DFT results

At the HSE06 level, the (110) surface plane of Au2Nb3 [I4/mmm, no. 139] (thickness t = 7.2 Å) shows a density of electronic states g(E) within roughly 0.2 eV on either side of the Fermi level of 0.539 states/eV per atom.
At the r2SCAN level, the (101) surface plane of GaPt3 [I4/mcm, no. 140] (thickness t = 4.5 Å) shows a calculated energy band gap of 0.00 eV.
At the HSE06 level, a nanosheet of Mo2SSe2Te (remark: doubtful) shows an E_vac − E_CBM of 3.47 eV.
According to PBEsol, the Se(Te)[0] defect (site 1 of 4) in a sheet of BiSbTe2Se (supercell size: 20 atoms, reference: pure elements) has a defect formation energy of -0.17 eV.
According to PBEsol, Ti5Co6Zn [Immm] has a V/N of 12.4 A^3/atom.
According to HSE06, Fe4HfGe2 [P4_2/mnm, no. 136] has a calculated energy band gap of 0.00 eV.
According to r2SCAN, the V(O)[0] defect (site 4 of 10) in Cr3K2O10 [P2_1/c, no. 14] (60-site supercell) has a calculated width of the largest electronic gap close to E_F of 1.233 eV and a calculated electronic gap between occupied and empty levels of 0.613 eV.
At the r2SCAN+SOC level, the (101) surface plane of Au4Pd2Ca [I4/mmm, no. 139] (thickness t = 12.7 Å) (remark: doubtful) shows a density of electronic states g(E) within roughly 0.2 eV on either side of the Fermi level of 0.301 states/eV per atom.
At the r2SCAN level, NbRb2Br2I4 [C2/m, no. 12] shows a V/N of 39.3 A^3/atom.
At the PBEsol level, ordered CdAs0.75P1.25 [P1, no. 1] shows a heat of formation of -0.06 eV atom⁻¹.
According to optB86b-vdW, the (110) surface of HC2N3 [Cmc21] (11.6 Å film) has an E_vac − E_CBM of 3.66 eV.
According to HSE12s, Nb2Si [I4/mcm] has a density of electronic states g(E) within roughly 0.2 eV on either side of the Fermi level of 0.529 states/eV per atom.
According to PBEsol+DMFT, NbSc2B6 [P6/mmm, no. 191] has a largest lasting magnetic moment of any d shell in the paramagnetic regime of 0.000 μ_B and a maximum instantaneous local moment of a d shell of 1.674 μ_B.
At the r2SCAN level, the (100) surface of FeB [Cmcm] (7.1 Å film) shows a magnetic moment per atom of 0.97 Bohr magnetons per atom.
At the HSE06 level, Sn4Cu2Ni [C2/m, no. 12] shows a calculated energy band gap of 0.00 eV.
According to r2SCAN+D3(BJ), Sn6CuAu7Pd2 [Pm, no. 6] has a density of electronic states g(E) within roughly 0.4 eV on either side of the Fermi level of 0.332 states/eV per atom.
According to EAM (force field), W3Ta4Ti4 [C2/m, no. 12] (remark: without LO-TO splitting) has a maximum zone-center phonon frequency (no LO-TO splitting) of 275 1/cm.
According to r2SCAN, a neutral Y vacancy (next to 4 Se and 2 Te) in Y2TeSe [P4mm] (32-atom cell, from the pure elements) has a defect formation energy of 1.12 eV.
At the HSE06 level, BiCa2KO5 [Immm, no. 71] shows a heat of formation of -1.93 eV atom⁻¹.
According to PBEsol, Pd7YSi2 [I4/mmm, no. 139] (remark: without LO-TO splitting) has a maximum zone-center phonon frequency (no LO-TO splitting) of 382 1/cm.
According to HSE06, the Pb(As) defect in AgRaLiAs2 [I-4m2, no. 119] (substitution level 1/10) has a density of electronic states g(E) within roughly 0.4 eV on either side of the Fermi level of 0.152 states/eV per atom.
At the OFR2 level, ordered CdS0.2Se0.8 [I4/m, no. 87] shows a density of electronic states g(E) within roughly 0.4 eV on either side of the Fermi level of 0.302 states/eV per atom.
According to rev-vdW-DF2, CuInTe2 [R3m] has a density of electronic states g(E) within roughly 0.4 eV on either side of the Fermi level of 0.179 states/eV per atom.
At the PBEsol level, the (100) surface of SrZnIn2Sn [I4mm] (4.7 Å film) shows a work function of 3.99 eV.
According to EV93, SrSn4 [Cmcm] has a density of electronic states g(E) within roughly 0.2 eV on either side of the Fermi level of 0.510 states/eV per atom.
According to PBEsol, Ni2Fe3 [Pmna, no. 53] has a longitudinal acoustic velocity (polycrystalline average) of 5.869 km/s, a v_t (polycrystal) of 2.992 km/s and a Debye temperature (elastic) of 449.0 K.
According to r2SCAN, the Sb(In) defect (site 3 of 3) in In2Pt3 [P6_3/mmc, no. 194] (substitution level 1/16) has a density of electronic states g(E) within roughly 0.4 eV on either side of the Fermi level of 0.235 states/eV per atom.
According to SevenNet-0 (machine-learned potential), Pd12RhCo2 [C2/m, no. 12] has a v_t (polycrystal) of 2.106 km/s and a Debye temperature (elastic) of 287.1 K.
According to r2SCAN+rVV10, the V(Hf)[0] defect in ordered Hf0.5Zr0.5Ni2 [F-43m, no. 216] (24-site supercell) has a density of electronic states g(E) within roughly 0.4 eV on either side of the Fermi level of 0.785 states/eV per atom.
At the r2SCAN+SOC level, the Cu(Au) defect in A15 AuTa3 (substitution level 1/8) (remark: doubtful: it includes the strain energy of another functional's geometry) shows a substitutional energy of 0.68 eV.
According to vdW-DF-C09, the (11-20) surface plane of InYSe3 [R3c, no. 161] (thickness t = 10.6 Å) has an E_vac − E_CBM of 4.69 eV.
According to TM, a neutral Ti-on-Ta antisite (site 1 of 2) in Ta2TiC3 [P-3m1] (48-atom cell, from the pure elements) (remark: doubtful: it includes the strain energy of another functional's geometry) has a defect formation energy of -0.90 eV.